compound & symmetry & case & theory & average DOS within approximately ±0.2 eV of the Fermi level [states/eV per atom] \\
\hline
Hf$_5$Ru$_4$In & P4/mmm, No. 123 & (1 1 0) facet, 9.0-Å-thick slab & HISS & 0.445 \\